{"formula": "H-terminated Si(111) (one H per surface Si atom)", "case": "etch step (*Si)SiF3 + HF(g) + H2O(g) → *SiH + H2O(g) + SiF4(g) (HF breaking the last Si-Si back bond, with H2O as the proton's relay), periodic slab with a lateral area of 1.15 nm²", "xc": "HSE06-D3(BJ)//r²SCAN+rVV10 with a CCSD(T) cluster correction", "remark": "r2SCAN+rVV10 missed its lab check on barriers; a lower path may exist", "activation barrier (from the adsorbed state) [eV]": 1.79, "transition-state energy (relative to the separated reactants) [eV]": 1.13, "reverse barrier (from the adsorbed products) [eV]": 2.67}
{"formula": "Si-CH3-terminated amorphous SiO2 (4.1 groups per nm²)", "case": "reaction Mo(CO)6 → MoC6O6(CH3)* (in which the surface's Si-C bond parts, with what it took from the surface in brackets), lateral cell area: 1.45 nm²", "xc": "HSE06-D3(BJ)//r²SCAN+rVV10", "remark": "r2SCAN+rVV10 missed its lab check on barriers; may include the release of crowding strain; one patch of a glass that a learned potential made; the slab may have a lower form", "activation barrier (from the adsorbed state) [eV]": 3.63, "transition-state energy (relative to the separated reactants) [eV]": 2.97}